Compound & System & Theory & Remark & ⁷¹Ga NMR quadrupolar coupling parameter C_Q [MHz] \\
\hline
amorphous InGaZnO₄ with a low mass density of 5.24 g cm⁻³ & Ga atom (bonded to 4 O; 3.77 Å from the defect) at an O vacancy holding one H (charge -1; as H on metal; the missing O was bonded to 2 Ga and 2 Zn; nearest metals Ga at 1.8 Å, Zn at 2.5 Å, Ga at 2.9 Å, In at 3.3 Å and Zn at 3.5 Å) & LAK on r2SCAN geometries & such values missed their lab check; a learned potential made the glass; it may ionize in a larger cell; metals trap two of the electrons, and in HSE06 such forms are almost never as stable as charge +1; includes a lasting rearrangement of the glass & -11.9 \\